{"formula": "amorphous In-Ga mixed oxide with a molar In-to-Ga ratio of 1:2", "case": "Ga atom (bonded to 4 O; 3.52 Å from the defect) at an O vacancy (charge 0; the missing O was bonded to 2 In and 1 Ga; nearest metals In at 1.6 Å, Ga at 1.8 Å, In at 2.7 Å, Ga at 3.0 Å and Ga at 3.3 Å)", "xc": "LAK on r2SCAN geometries", "remark": "such values missed their lab check; a learned potential made the glass", "⁷¹Ga C_Q [MHz]": 15.6}
{"formula": "amorphous Ga-Zn mixed oxide with a molar Ga-to-Zn ratio of 5:1", "case": "Ga atom (bonded to 4 O; 3.32 Å from the defect) at an O vacancy holding one H (charge -1; as H on metal; the missing O was bonded to 3 Ga; nearest metals Ga at 1.5 Å, Ga at 1.5 Å, Ga at 1.8 Å, Ga at 3.3 Å and Ga at 3.5 Å)", "xc": "LAK on r2SCAN geometries", "remark": "such values missed their lab check; a learned potential made the glass; metals trap two of the electrons", "⁷¹Ga C_Q [MHz]": 27.1}
{"formula": "amorphous In-Ga oxide (In:Ga = 1:5)", "case": "Ga atom (bonded to 4 O; 3.95 Å from the defect) at an O vacancy (charge +2; the missing O was bonded to 2 In and 2 Ga; nearest metals Ga at 1.7 Å, Ga at 2.2 Å, In at 2.5 Å, In at 2.9 Å and Ga at 3.1 Å)", "xc": "HSE06 on r2SCAN geometries", "remark": "such values missed their lab check; a learned potential made the glass; includes a lasting rearrangement of the glass", "⁷¹Ga C_Q [MHz]": 25.8}
{"formula": "a-Ga2O3", "case": "Ga atom (with a share of the trapped electrons; neighbours O at 1.88, 1.91 and 1.94 Å; nearest metal Ga at 2.50 Å; 1.63 Å from the defect) at an O vacancy (charge 0; the missing O was bonded to 3 Ga; nearest metals Ga at 1.5 Å, Ga at 1.6 Å, Ga at 2.1 Å, Ga at 3.2 Å and Ga at 3.4 Å)", "xc": "DFT (r2SCAN)", "remark": "such values missed their lab check; a learned potential made the glass", "⁷¹Ga C_Q [MHz]": -13.9, "quadrupolar asymmetry": 0.68}
{"formula": "amorphous In-Ga oxide (In:Ga = 2:1)", "case": "Ga atom (bonded to 5 O at 1.86 to 2.01 Å), defect-free, quenched sample 8", "xc": "r2SCAN with semicore states", "remark": "such values missed their lab check; a learned potential made the glass", "⁷¹Ga C_Q [MHz]": -9.9}
{"formula": "amorphous In-Ga-Zn oxide (In:Ga:Zn = 2:3:1)", "case": "Ga atom (bonded to 5 O at 1.83 to 2.11 Å), defect-free, quenched sample 7", "xc": "r2SCAN with semicore states", "remark": "such values missed their lab check; a learned potential made the glass", "⁷¹Ga C_Q [MHz]": 13.8}
{"formula": "amorphous Ga-Zn mixed oxide with a molar Ga-to-Zn ratio of 1:1", "case": "Ga atom (bonded to 4 O at 1.80 to 1.95 Å), defect-free, quenched sample 8", "xc": "LAK on r2SCAN geometries", "remark": "such values missed their lab check; a learned potential made the glass", "⁷¹Ga C_Q [MHz]": -20.8}
{"formula": "amorphous multicomponent oxide with In, Ga and Zn cations in a mole ratio of 1:4:1", "case": "Ga atom (bonded to 4 O at 1.84 to 1.90 Å), defect-free, quenched sample 6", "xc": "LAK on r2SCAN geometries", "remark": "such values missed their lab check; a learned potential made the glass", "⁷¹Ga C_Q [MHz]": -19.1}
{"formula": "amorphous In-Ga oxide (In:Ga = 3:1)", "case": "Ga atom (neighbours O at 1.87, 1.93, 1.96 and 1.96 Å; H at 1.73 Å; nearest metal Ga at 3.03 Å; 1.72 Å from the defect) at interstitial H (charge -1; as H on metal; nearest metals Ga at 1.7 Å, In at 2.3 Å, Ga at 2.9 Å, Ga at 3.2 Å and In at 3.3 Å)", "xc": "LAK on r2SCAN geometries", "remark": "such values missed their lab check; a learned potential made the glass; usually not the lowest form at this charge", "⁷¹Ga C_Q [MHz]": 25.3, "quadrupolar asymmetry": 0.24}
{"formula": "amorphous multicomponent oxide with In, Ga and Zn cations in a mole ratio of 1:3:6", "case": "Ga atom (with a share of the trapped electrons; neighbours O at 1.88, 1.90 and 1.94 Å; nearest metal Zn at 2.53 Å; 1.61 Å from the defect) at an O vacancy (charge 0; the missing O was bonded to 1 Ga and 3 Zn; nearest metals Ga at 1.6 Å, Zn at 1.6 Å, Zn at 2.1 Å, Zn at 2.4 Å and Ga at 3.4 Å)", "xc": "HSE06 on r2SCAN geometries", "remark": "such values missed their lab check; a learned potential made the glass", "⁷¹Ga C_Q [MHz]": -12.0, "quadrupolar asymmetry": 0.37}
{"formula": "amorphous In-Ga-Zn oxide (In:Ga:Zn = 5:1:6)", "case": "Ga atom (bonded to 5 O; to 4 O without the defect; 2.43 Å from the defect) at interstitial H (charge +1; as a hydroxyl; nearest metals Ga at 2.4 Å, In at 2.6 Å, Zn at 2.9 Å, In at 3.1 Å and In at 3.2 Å)", "xc": "LAK on r2SCAN geometries", "remark": "such values missed their lab check; a learned potential made the glass", "⁷¹Ga C_Q [MHz]": -20.4}
{"formula": "amorphous Ga-Zn oxide (Ga:Zn = 2:1)", "case": "Ga atom (bonded to 4 O; 3.80 Å from the defect) at an O vacancy (charge 0; the missing O was bonded to 2 Ga and 1 Zn; nearest metals Ga at 1.4 Å, Ga at 1.7 Å, Zn at 2.1 Å, Ga at 3.5 Å and Ga at 3.8 Å)", "xc": "DFT (r2SCAN)", "remark": "such values missed their lab check; a learned potential made the glass", "⁷¹Ga C_Q [MHz]": -12.3, "quadrupolar asymmetry": 0.79}
{"formula": "amorphous multicomponent oxide with In, Ga and Zn cations in a mole ratio of 2:1:2", "case": "Ga atom (bonded to 4 O; 3.96 Å from the defect) at interstitial H (charge -1; as a hydroxyl; nearest metals Zn at 2.6 Å, Zn at 2.7 Å, In at 2.7 Å, Ga at 3.0 Å and Zn at 3.2 Å)", "xc": "HSE06 on r2SCAN geometries", "remark": "such values missed their lab check; a learned potential made the glass; it may ionize in a larger cell; metals trap two of the electrons, and in HSE06 such forms are almost never as stable as charge +1; includes a lasting rearrangement of the glass", "⁷¹Ga C_Q [MHz]": 29.2}
{"formula": "amorphous InGaZnO4 of low density (5.24 g/cm³)", "case": "Ga atom (neighbours O at 1.81, 1.81, 1.86 and 1.88 Å; nearest metal Zn at 2.79 Å; 2.4 Å from the defect) at interstitial H (charge +1; as a hydroxyl; nearest metals Ga at 2.4 Å, In at 2.6 Å, Zn at 2.7 Å, Ga at 2.9 Å and Zn at 3.4 Å)", "xc": "DFT (r2SCAN)", "remark": "such values missed their lab check; a learned potential made the glass", "⁷¹Ga C_Q [MHz]": 9.9, "quadrupolar asymmetry": 0.85}
{"formula": "amorphous Ga-Zn mixed oxide with a molar Ga-to-Zn ratio of 1:5", "case": "Ga atom (bonded to 4 O; 3.96 Å from the defect) at interstitial H (charge -1; as a hydroxyl; nearest metals Zn at 2.5 Å, Zn at 2.5 Å, Zn at 3.3 Å, Zn at 3.4 Å and Zn at 3.6 Å)", "xc": "LAK on r2SCAN geometries", "remark": "such values missed their lab check; a learned potential made the glass; it may ionize in a larger cell; metals trap two of the electrons, and in HSE06 such forms are almost never as stable as charge +1", "⁷¹Ga C_Q [MHz]": 13.1}
{"formula": "amorphous In-Ga mixed oxide with a molar In-to-Ga ratio of 1:1", "case": "Ga atom (with a share of the trapped electrons; neighbours O at 1.85, 1.89 and 1.96 Å; nearest metal In at 2.63 Å; 1.43 Å from the defect) at an O vacancy (charge 0; the missing O was bonded to 1 In and 2 Ga; nearest metals Ga at 1.4 Å, In at 1.9 Å, Ga at 2.2 Å, In at 3.6 Å and Ga at 3.7 Å)", "xc": "LAK on r2SCAN geometries", "remark": "such values missed their lab check; a learned potential made the glass", "⁷¹Ga C_Q [MHz]": 24.4, "quadrupolar asymmetry": 0.66}
{"formula": "amorphous multicomponent oxide with In, Ga and Zn cations in a mole ratio of 1:1:2", "case": "Ga atom (bonded to 4 O; 3.16 Å from the defect) at an O vacancy holding one H (charge +1; as H on metal; the missing O was bonded to 1 In and 2 Zn; nearest metals Zn at 1.9 Å, Zn at 1.9 Å, In at 2.8 Å, Ga at 3.2 Å and Ga at 3.4 Å)", "xc": "DFT (r2SCAN)", "remark": "such values missed their lab check; a learned potential made the glass", "⁷¹Ga C_Q [MHz]": 30.9, "quadrupolar asymmetry": 0.68}
{"formula": "amorphous In-Ga-Zn oxide (In:Ga:Zn = 2:1:3)", "case": "Ga atom (bonded to 5 O; 3.77 Å from the defect) at interstitial H (charge -1; as a hydroxyl; nearest metals Zn at 2.5 Å, Zn at 2.5 Å, In at 2.7 Å, Ga at 2.7 Å and Zn at 3.2 Å)", "xc": "LAK on r2SCAN geometries", "remark": "such values missed their lab check; a learned potential made the glass; it may ionize in a larger cell; metals trap two of the electrons, and in HSE06 such forms are almost never as stable as charge +1", "⁷¹Ga C_Q [MHz]": 6.6}
{"formula": "amorphous Ga-Zn mixed oxide with a molar Ga-to-Zn ratio of 1:2", "case": "Ga atom (bonded to 4 O; 3.73 Å from the defect) at an O vacancy holding one H (charge +1; as H on metal; the missing O was bonded to 1 Ga and 2 Zn; nearest metals Ga at 1.8 Å, Zn at 1.9 Å, Zn at 2.6 Å, Zn at 3.4 Å and Ga at 3.4 Å)", "xc": "LAK on r2SCAN geometries", "remark": "such values missed their lab check; a learned potential made the glass; the sign means little, as η is near 1", "⁷¹Ga C_Q [MHz]": -10.1}
{"formula": "amorphous multicomponent oxide with In, Ga and Zn cations in a mole ratio of 3:1:1", "case": "Ga atom (bonded to 4 O; 3.26 Å from the defect) at an O vacancy holding one H (charge -1; as H on metal; the missing O was bonded to 2 In and 2 Zn; nearest metals Zn at 1.7 Å, Zn at 1.9 Å, In at 2.4 Å, Zn at 2.5 Å and Ga at 3.2 Å)", "xc": "DFT (r2SCAN)", "remark": "such values missed their lab check; a learned potential made the glass; it may ionize in a larger cell; metals trap two of the electrons, and in HSE06 such forms are almost never as stable as charge +1; includes a lasting rearrangement of the glass", "⁷¹Ga C_Q [MHz]": 23.2, "quadrupolar asymmetry": 0.44}
{"formula": "amorphous multicomponent oxide with In, Ga and Zn cations in a mole ratio of 1:2:1", "case": "Ga atom (bonded to 4 O; 3.05 Å from the defect) at an O vacancy (charge +2; the missing O was bonded to 1 In and 2 Ga; nearest metals Ga at 2.0 Å, In at 2.4 Å, Ga at 3.0 Å, Ga at 3.1 Å and Ga at 3.2 Å)", "xc": "HSE06 on r2SCAN geometries", "remark": "such values missed their lab check; a learned potential made the glass", "⁷¹Ga C_Q [MHz]": 21.2}
{"formula": "amorphous multicomponent oxide with In, Ga and Zn cations in a mole ratio of 3:2:1", "case": "Ga atom (bonded to 5 O; 3.87 Å from the defect) at an O vacancy holding two H (charge 0; as two H on metals; the missing O was bonded to 2 In and 2 Ga; nearest metals Ga at 1.6 Å, Ga at 1.9 Å, In at 2.9 Å, In at 3.4 Å and In at 3.5 Å)", "xc": "LAK on r2SCAN geometries", "remark": "such values missed their lab check; a learned potential made the glass; includes a lasting rearrangement of the glass", "⁷¹Ga C_Q [MHz]": -17.9}
{"formula": "amorphous multicomponent oxide with In, Ga and Zn cations in a mole ratio of 1:1:4", "case": "Ga atom (bonded to 4 O at 1.79 to 1.94 Å), defect-free, quenched sample 6", "xc": "LAK on r2SCAN geometries", "remark": "such values missed their lab check; a learned potential made the glass", "⁷¹Ga C_Q [MHz]": -29.0}